Calculated properties

Calculations on monoclinic C8H8BrNSe2 in P21 (at p = 2 GPa) with r2SCAN+D3(BJ) yield a CBM effective mass of 1.89 m_e.

With r2SCAN+D3(BJ)-ATM, we obtain for monoclinic C4H3N3 in Pc (+3% uniaxial strain parallel to [001]) (remark: doubtful) a CBM effective mass of 3.46 m_e.

With r2SCAN, we obtain for triclinic Mg3ZnPb2S4Se2 in P1 (using the Mg3ZnCd2S4Se2 cell parameters) (remark: doubtful: this method may have relaxed the cell to another structure than the given one) a CBM effective mass of 0.71 m_e.

Calculations on monoclinic Se2Te in C2 with LDA yield a CBM effective mass of 0.11 m_e.

With SCAN, we obtain for tetragonal SnSi5C6 in P-4m2 (remark: doubtful) a CBM effective mass of 0.29 m_e.

When unstrained WO3 (P21/c) is measured, the electron mass is 0.9 m_e (298 K, approximate value). With AM05, we obtain for hexagonal tungsten trioxide in P6/mmm (+2.25% [1-100]/[0001] shear strain) a CBM effective mass of 0.23 m_e.

Calculations on trigonal In4Al2P5As in P3m1 ((0001)-plane biaxial strain: +1.6%, cell clamped out of plane) with r2SCAN yield a CBM effective mass of 0.10 m_e.

Calculations on tetragonal Na2SnMoN4 in I-4 with PBEsol yield a CBM effective mass of 0.50 m_e.

With PBEsol, we obtain for Cd4GeSiO8 in P2/m a CBM effective mass of 0.17 m_e.

With rVV10, we obtain for C10H8N2S in P-1 a CBM effective mass of 2.57 m_e.

With r2SCAN, we obtain for trigonal Mg2GeS4 in P-3m1 (using the Mg2SiS4 cell parameters) a CBM effective mass of 0.30 m_e.

With r2SCAN, we obtain for monoclinic Ba2Sc2O5 in C2/m (using the Sr2Sc2O5 cell parameters) a CBM effective mass of 0.75 m_e.